Task: estimate the PBE result for NbHfSi4 in F222, #22.
Answer: volumetric mass density 6.894 g cm⁻³, avg. NN distance rNN 2.598 Å, a-axis length 4.944 Å, b 8.499 Å, c-axis lattice parameter 8.797 Å and mean distance between the niobium site and the 10 closest atoms 2.768 Å

Task: estimate the LDA result for Sn2CoAu in Imm2, #44.
Answer: volumetric mass density 11.01 g cm⁻³, avg. NN distance rNN 2.576 Å, a-axis length 4.022 Å, b 10.49 Å, c-axis lattice parameter 7.054 Å and mean distance between the cobalt site and the 8 closest atoms 2.605 Å

Task: estimate the LDA result for CuHgMg in Imma, #74.
Answer: volumetric mass density 9.353 g cm⁻³, avg. NN distance rNN 2.672 Å, a-axis length 5.060 Å, b 5.663 Å, c-axis lattice parameter 7.148 Å and mean distance between the mercury site and the 12 closest atoms 2.863 Å

Task: estimate the PBE result for PdSr4O6 in R-3c, #167.
Answer: volumetric mass density 5.484 g cm⁻³, avg. NN distance rNN 2.261 Å, a-axis length 9.830 Å, c-axis lattice parameter 12.00 Å and Sr-site bond distance averaged over the first neighbor shell 2.635 Å

Task: estimate the PBEsol result for Pb2KCsBr6 in P4/mmm, #123.
Answer: volumetric mass density 4.373 g cm⁻³, avg. NN distance rNN 3.170 Å, a-axis length 5.870 Å, c-axis lattice parameter 11.74 Å and mean distance between the potassium site and the 12 closest atoms 4.114 Å

Q: What does PBEsol give for PbZnSSe in R3m?
A: The volumetric mass density is 7.234 g cm⁻³, the avg. NN distance rNN is 2.660 Å, the a-axis length is 3.888 Å, the c-axis lattice parameter is 20.18 Å and the mean distance between the zinc site and the 6 closest atoms is 2.649 Å.

Task: estimate the PBEsol result for Ge4SSe2Te in Cm.
Answer: volumetric mass density 5.641 g cm⁻³, avg. NN distance rNN 2.625 Å, a-axis length 13.49 Å, b 3.951 Å, c-axis lattice parameter 6.800 Å and ∠(a, c) of the conventional cell 99.09 deg

As measured, NbO2 (P42/mnm) has a density of 5.9 g/cm³ (rutile type) and a = 4.84, c = 2.99 Å (rutile type, powder).
Task: estimate the PBE result for rutile niobium dioxide.
Answer: volumetric mass density 5.770 g cm⁻³, avg. NN distance rNN 2.031 Å, a-axis length 4.964 Å, c-axis lattice parameter 2.917 Å and mean distance between the niobium site and the 6 closest atoms 2.062 Å

Experimentally, TiZrO4 (orthorhombic, Pbcn) has a density of 5.15 g/cm³ (theoretical density from unit cell).
Task: estimate the PBEsol result for TiZrO4 in R-3m.
Answer: volumetric mass density 5.628 g cm⁻³, avg. NN distance rNN 2.088 Å, a-axis length 3.515 Å, c-axis lattice parameter 16.80 Å and mean distance between the titanium site and the 8 closest atoms 2.100 Å

Q: What does rev-vdW-DF2 give for SnCdMg2O4 in Pm, #6 (at 4 gigapascals) (remark: doubtful: the cells may differ in a second way, such as a distortion that only some of them made, so their differences needn't come from the stated change)?
A: The volumetric mass density is 5.785 g cm⁻³, the avg. NN distance rNN is 2.074 Å, the shortest Sn–X distance (X in the first shell) is 2.179 Å, the longest Sn bond length in the first coordination shell is 2.585 Å and the volumetric change is -4.590 %.

Q: What does PBEsol give for AgYCs2Cl6 in Fm-3m, #225 ((001) in-plane biaxial strain of +2%)?
A: The volumetric mass density is 3.724 g cm⁻³, the avg. NN distance rNN is 2.830 Å, the shortest Cl–X distance (X in the first shell) is 2.581 Å, the longest Cl bond length in the first coordination shell is 2.770 Å and the strain perpendicular to the (001) plane is -1.875 %.

Q: What does PBEsol give for WTeReSe9 in P3m1, #156?
A: The volumetric mass density is 6.777 g cm⁻³, the avg. NN distance rNN is 2.477 Å, the a-axis length is 7.607 Å, the c-axis lattice parameter is 5.909 Å and the mean distance between the selenium site and the 2 closest atoms is 2.525 Å.

Task: estimate the PBE result for CuGaSSe in Aem2.
Answer: volumetric mass density 4.781 g cm⁻³, avg. NN distance rNN 2.342 Å, a-axis length 7.816 Å, b 7.864 Å and c-axis lattice parameter 11.04 Å

Q: What does PBEsol give for In3PAs2 in P3m1, #156?
A: The volumetric mass density is 5.326 g cm⁻³, the avg. NN distance rNN is 2.591 Å, the a-axis length is 4.257 Å, the c-axis lattice parameter is 20.87 Å and the mean distance between the indium site and the 4 closest atoms is 2.608 Å.

Q: What does PBEsol give for Hf2WV2C5 in R-3m, #166?
A: The volumetric mass density is 11.26 g cm⁻³, the avg. NN distance rNN is 2.157 Å, the a-axis length is 3.092 Å, the c-axis lattice parameter is 37.55 Å and the mean distance between the hafnium site and the 6 closest atoms is 2.247 Å.

Q: What does PBE give for BaNi2PAs in P4mm (spins alternating (100) planes)?
A: The volumetric mass density is 6.179 g cm⁻³ and the avg. NN distance rNN is 2.518 Å.

Q: What does PBE give for LuScLa2O6 in Pm, #6?
A: The volumetric mass density is 6.712 g cm⁻³, the avg. NN distance rNN is 2.185 Å, the b is 3.876 Å, the c-axis lattice parameter is 6.206 Å, the ∠(a, c) of the conventional cell is 95.55 deg and the mean distance between the scandium site and the 7 closest atoms is 2.497 Å.

Experiment gives ZrSi (phase not stated) a density of 5.56 g/cm³ (X-ray).
Q: What does PBEsol give for ZrSi (zirconium monosilicide) in Cmmm, #65?
A: The volumetric mass density is 5.656 g cm⁻³, the avg. NN distance rNN is 2.738 Å, the a-axis length is 3.893 Å, the b is 4.675 Å, the c-axis lattice parameter is 3.850 Å and the mean distance between the zirconium site and the 12 closest atoms is 2.936 Å.

Measurements on HgO (montroydite, orthorhombic, Pnma) find a density of 11.14 g/cm³.
Task: estimate the PBEsol result for HgO (mercuric oxide) in P63mc, #186.
Answer: volumetric mass density 10.38 g cm⁻³, avg. NN distance rNN 2.227 Å, a-axis length 3.803 Å and mean distance between the mercury site and the 4 closest atoms 2.269 Å

Task: estimate the PBEsol result for RbCSeF3 in P21/c.
Answer: volumetric mass density 2.962 g cm⁻³, avg. NN distance rNN 1.728 Å, a-axis length 5.850 Å, c-axis lattice parameter 9.690 Å, ∠(a, c) of the conventional cell 104.2 deg and Se-site bond distance averaged over the first neighbor shell 1.909 Å

Task: estimate the rev-vdW-DF2 result for ReWS3Te in P3m1, #156.
Answer: volumetric mass density 8.514 g cm⁻³, avg. NN distance rNN 2.468 Å, a-axis length 3.199 Å, c-axis lattice parameter 13.07 Å and mean distance between the rhenium site and the 6 closest atoms 2.588 Å

In experiments on Al2Te3 (defect wurtzite), the density is 4.5 g/cm³.
Q: What does PBEsol give for Al2Te3 (aluminum telluride) in Cc, #9?
A: The volumetric mass density is 4.641 g cm⁻³, the avg. NN distance rNN is 2.597 Å, the a-axis length is 12.60 Å, the b is 7.244 Å, the c-axis lattice parameter is 7.949 Å and the ∠(a, c) of the conventional cell is 120.5 deg.

Experimentally, CaI2 (P-3m1) has a density of 3.96 g/cm³ (288 to 298 K).
Task: estimate the r2SCAN result for CaI2 (calcium iodide) in P42/mnm, #136.
Answer: volumetric mass density 3.788 g cm⁻³, avg. NN distance rNN 3.134 Å, a-axis length 7.431 Å, c-axis lattice parameter 4.667 Å and mean distance between the iodine site and the 3 closest atoms 3.143 Å

Q: What does PBE give for TaGaCGe in R3m, #160?
A: The volumetric mass density is 8.026 g cm⁻³, the avg. NN distance rNN is 2.162 Å, the a-axis length is 3.363 Å, the c-axis lattice parameter is 21.25 Å and the mean distance between the tantalum site and the 3 closest atoms is 2.091 Å.

Experimentally, unstrained SiO2 (cristobalite, P41212) has a density of 2.26 g/cm³ (X-ray density, phase in fly ash sintered at 1200 C, X-ray diffraction).
Q: What does PBEsol give for low cristobalite (silica) (+2% [001] uniaxial strain)?
A: The volumetric mass density is 2.169 g cm⁻³, the avg. NN distance rNN is 1.619 Å, the shortest O–X distance (X in the first shell) is 1.619 Å, the longest O bond length in the first coordination shell is 1.620 Å and the average Poisson strain is 0.339 %.

Task: estimate the rev-vdW-DF2 result for GeBi2Sb2Se7 in P3m1, #156.
Answer: volumetric mass density 6.585 g cm⁻³, avg. NN distance rNN 2.859 Å, a-axis length 4.094 Å, c-axis lattice parameter 22.35 Å and Se-site bond distance averaged over the first neighbor shell 2.927 Å

Q: What does rev-vdW-DF2 give for ScGe2SbS5 in P3m1, #156?
A: The volumetric mass density is 4.069 g cm⁻³, the avg. NN distance rNN is 2.628 Å, the a-axis length is 3.811 Å, the c-axis lattice parameter is 15.32 Å and the S-site bond distance averaged over the first neighbor shell is 2.707 Å.

Q: What does PBE+D3(BJ) give for SnCaF4 in P4/nmm, #129?
A: The volumetric mass density is 4.285 g cm⁻³, the avg. NN distance rNN is 2.238 Å, the a-axis length is 4.283 Å, the c-axis lattice parameter is 9.919 Å and the mean distance between the tin site and the 5 closest atoms is 2.224 Å.

Experiment gives ZnS (F-43m) a density of 4 g/cm³ (sphalerite, 298 K) and a = 5.41 Å (cubic, 300 K).
Task: estimate the PBE result for cubic zinc sulfide.
Answer: volumetric mass density 4.003 g cm⁻³, avg. NN distance rNN 2.359 Å, a-axis length 5.448 Å and mean distance between the sulfur site and the 4 closest atoms 2.359 Å

Task: estimate the PBE result for Al3Ga3As4Bi2 in Cm, #8.
Answer: volumetric mass density 5.258 g cm⁻³, avg. NN distance rNN 2.531 Å, a-axis length 7.313 Å, b 12.65 Å, c-axis lattice parameter 7.310 Å and ∠(a, c) of the conventional cell 109.8 deg

Q: What does PBEsol give for Zn3MgHg2Se6 in Cm, #8?
A: The volumetric mass density is 6.060 g cm⁻³, the avg. NN distance rNN is 2.492 Å, the a-axis length is 13.72 Å, the b is 12.38 Å, the c-axis lattice parameter is 7.177 Å and the ∠(a, c) of the conventional cell is 99.83 deg.

Task: estimate the PBEsol result for CuRu in Pm-3m, #221.
Answer: volumetric mass density 11.02 g cm⁻³, avg. NN distance rNN 2.525 Å, a-axis length 2.916 Å and mean distance between the ruthenium site and the 8 closest atoms 2.525 Å